Computed values

At the PBE0-D3(BJ)//ωB97X-D3(BJ) level, the gas-phase dissociative electron attachment e⁻ + SiMeEt → SiMe + C2H5⁻ (remark: not checked against measurements) shows a thermodynamic threshold energy at 0 K of 3.25 eV.

According to optB88-vdW//r2SCAN+rVV10, the reaction MoCl5 → MoCl5* (between the inhibitors) at a full inhibitor layer of butylamine (bound by BuNH2 → C4H10N* + ½ H2; 6.1 per nm²), less one molecule per cell, on bare W(110) (1.48 nm² cell) (remark: not checked against measurements; the adsorbed precursor is ionized, so this holds only at about one per cell; the top may be a constrained point on the way into the layer) has an activation energy E$_a$ referenced to the adsorbed state of 0.84 eV.

At the r2SCAN+rVV10 level, Ce-doped tetragonal ZrO$_2$ (P42/nmc) with 12.5% of the cation sites substituted (clamped to the polar phase's (001) plane at 0% biaxial strain, in its own lowest orientation, one quasi-random Zr28Ce4O64 cell) shows a calculated density of 6.185 g/cm^3 and an effective polar-mode frequency of 202 cm-1.

At the PBEsol ΔSCF on r2SCAN geometries level, W on Hf's site next to interstitial O in HfZrO4 in Pc (polar orthorhombic phase, Hf and Zr in alternate (001) planes, charge +2, on the O site with 2 Zr at 2.04 to 2.16 Å and 1 Hf at 2.13 Å, atom: W with 7 O at 1.86 to 2.14 Å, part of the defect) (remark: such values missed their lab check, which had only other elements) shows a W 4f BE shift referenced to the tungsten-on-hafnium defect with charge +2 of -0.08 eV.

According to ωB97M-V/C-PCM//B3LYP-D4, neutral Si–Ge bond hydrolysis in SiH(GeH$_3$)(OH)–GeH$_3$ (SiGe cluster model) in water (3 further explicit waters, in pure water, direct path with no adduct) (remark: this method missed its lab check; in ωB97M-V/SMD it lies below a neighboring minimum, so is no barrier from that side) has a G(TS2) − G(separated reactants) for H transfer at 25 °C of 60.7 kJ mol⁻¹.

At the r2SCAN+rVV10 level, MoF6 adsorbed on bare Pt(111) slab (1.07 nm² cell) (remark: a structure isn't fully relaxed) shows a Δμ$_z$ of the cell on adsorption, with z along the outward normal and positive meaning positive end outward of -0.30 e Å, an adsorption-induced change in work function, ΔW of 0.52 eV, an adsorption-energy ZPE correction of -0.01 eV and a ΔS$_{ads}$ (harmonic, 250 °C, 1 bar) of -134 J/(mol K).

At the LDA on r2SCAN+rVV10 geometries level, a freestanding (101)-oriented tetragonal HfO$_2$ (P42/nmc) thin film with a thickness of 6 cation layers (indexed on a 3.6 × 3.6 × 5.2 Å cell, bare, doped with 2 In for Hf and 1 O vacancy per 45 Å² cell, dopants in the outermost cation layer) (remark: not checked against measurements; includes the doped film's leaving its phase) shows a solution energy (taking up bixbyite In2O3 and giving off monoclinic HfO2) of -0.346 eV per In and a Δ(E$_{vac}$,near − E$_{vac}$,far) on doping (faces near to and far from the dopants) of 1.84 eV.

At the RPBE//rev-vdW-DF2 level, C40 NbSi2 in P6422 shows a formation enthalpy of -0.53 eV atom⁻¹. In the lab, it shows a formation enthalpy of -32.1 kcal/mol, or -0.464 eV/atom (298 K).

At the transition-state theory on HSE06-D3(BJ)//r2SCAN+rVV10 level, the reaction N-H* + LaCp3 → N-La(C5H5)2* + CpH (LaCp3 = tris(cyclopentadienyl)lanthanum) on amorphous Si3N4 with 4.3 NH2 and 4.3 NH per nm² (1.16 nm² cell, gas at 10 Pa) (remark: r2SCAN+rVV10 missed its lab check on sticking probabilities; crowded by its periodic images; its edge-sharing tetrahedra may be unusually reactive; one patch of a glass that a learned potential made; the slab has a lower form) shows a log10 of the net rate per site in s⁻¹ at 150 °C, for this reaction in the absence of competing ones of 3.0, a log10 of the net rate per site in s⁻¹ at 250 °C, for this reaction in the absence of competing ones of 4.0, a log10 of the net rate per site in s⁻¹ at 350 °C, for this reaction in the absence of competing ones of 4.0 and a log10 of the net rate per site in s⁻¹ at 450 °C, for this reaction in the absence of competing ones of 3.6.

According to DD-PBE0 on HSE06 geometries, a P vacancy defect in GaP (charge -2, spin 1/2, about C2 symmetry, nucleus: Ga with 3 P at 2.41 to 2.57 Å and 1 Ga at 2.84 Å, with the most spin, mean of 2 alike) (remark: this charge is never the stable one; the isotropic part lacks core polarization) has a Fermi contact term for ⁶⁹Ga of 1395 MHz and an anisotropic part (A∥ − a$_{iso}$)/2 of the ⁶⁹Ga hyperfine interaction of 19.7 MHz.

According to GGA-PBEsol, the band of the bend of SiH bonded to three Si (2 modes per cell) at the reacting site before the step O-H* + HfCl4 → O-HfCl3* + HCl on OH/H-terminated Si(100)-(2×1) (one of each per dimer, all OH on the same side of the dimer row) (1.2 nm² cell) has an intensity-weighted band center in the harmonic approximation of 578 cm-1.

According to RPBE//rev-vdW-DF2, the elementary step SiHF$_2$* → SiF$_2$* + H* on the Si-terminated (011) surface of MnP-type RhSi (axes b < a < c) (remark: not checked against measurements) has a ΔE$_r$ (each adsorbed species calculated separately) of -0.22 eV.

According to r²SCAN, interstitial P in Mo in Im-3m (under 1 bar each of PH3 and H2, if no compound forms) (remark: not checked against measurements) has a log10 of the phosphorus solubility (atoms per host atom) at 100 °C of -51.1, a log10 of the phosphorus solubility (atoms per host atom) at 400 °C of -28.0 and a log10 of the phosphorus solubility (atoms per host atom) at 800 °C of -17.1.

At the harmonic transition-state theory on optB88-vdW//rev-vdW-DF2 level, the reaction RuO* → Ru* + O* on Ru(10-15) (remark: the same calculation in rev-vdW-DF2 missed its lab check on barriers) shows a log10(k$_f$/s⁻¹) at 200 °C of 5.0, a log10(k$_f$/s⁻¹) at 300 °C of 6.4, a log10(k$_f$/s⁻¹) at 400 °C of 7.4 and a log10(k$_{rev}$/s⁻¹) at 300 °C, per site at unit coverages of 5.7.

At the r²SCAN level, As on Al's site in wurtzite AlN in P63mc (in its lowest form at each charge) (remark: not checked against measurements) shows a lowest principal elastic dipole moment at charge 0 (positive sign: defect expands the lattice) of 5.6 eV, an intermediate eigenvalue of the elastic dipole tensor in charge state 0 (positive for lattice expansion) of 5.6 eV and a largest eigenvalue of the defect force-dipole tensor at charge 0 (positive when the defect expands the lattice) of 16.8 eV.

According to GGA-PBEsol, wurtzite AlN with O on 12.5% of the anion sites and compensating vacancies on 4.17% of the cation sites (stress-free, Al46N42O6 cell, single domain) (remark: the same calculation in r2SCAN+rVV10 missed its lab check) has a piezoelectric charge constant d33 of 6.7 pm/V, a piezoelectric charge constant d31 of -3.2 pm/V, a piezoelectric charge constant d15 of -3.3 pm/V and an effective piezoelectric coefficient d33,f of a clamped film along c of 4.75 pm/V.